Compound & Symmetry & System & Method & Remark & Result \\
\hline
titanite-type CaGe2O5 & C2/c & Ca migration by the vacancy mechanism, charge: 2, path: the easiest & r2SCAN on a learned potential's paths & - & migration barrier 3.26 eV \\
monoclinic ZrO$_2$ & P2$_1$/c & Ru hopping between interstitial positions, monoclinic, q = +4, unpaired electrons: 2 & HSE & - & migration barrier (along [1 0 1]) 2.85 eV \\
ZnO & - & Zr migration by the interstitial mechanism, wurtzite, charge +4 & HSE & In r2SCAN another form that isn't compact lies up to 0.4 eV below the one that the barrier counts from; this method missed its lab check & migration barrier (within the (0 0 1) plane) 1.51 eV \\
monoclinic InGaZnO$_4$ & P2/m & Sn hopping between interstitial positions, ordered crystalline, q = +2 & r²SCAN & r2SCAN's barrier changed by -0.48 eV from the smaller supercell to the larger, so it may not be converged in the cell's size; In r2SCAN a form with the displaced host atom further from the guest, or the host further rearranged, lies up to 0.3 eV below the lowest compact form & migration barrier (along [0 1 0]) 1.52 eV; upper bound on the migration barrier (within the (0 0 1) plane) 1.56 eV; upper bound on the migration barrier (in all three dimensions) 1.98 eV \\
ZnTe & - & Na migration by the interstitial mechanism, zinc-blende, charge +1 & r²SCAN & this method missed its lab check & migration barrier (in all three dimensions) 0.91 eV \\
Si$_2$N$_2$O & - & Zn hopping between interstitial positions, orthorhombic, q = 0 & RPA+ on r2SCAN's orbitals & this method missed its lab check & migration barrier (along [0 0 1]) 0.48 eV \\
rhombohedral Al$_2$O$_3$ & R$\bar{3}$c & Mo hopping between interstitial positions, corundum, q = +2, unpaired electrons: 2 & r²SCAN & 1 of the search's elastic bands or relaxations gave no result, which could hide a lower path & migration barrier (along [0 0 1]) 3.48 eV; upper bound on the migration barrier (in all three dimensions) 4.14 eV \\
LiH & - & H vacancy hopping, rock-salt, q = +1 & HSE & - & migration barrier (one hop, over the shortest distance, 2.83 Å) 0.54 eV \\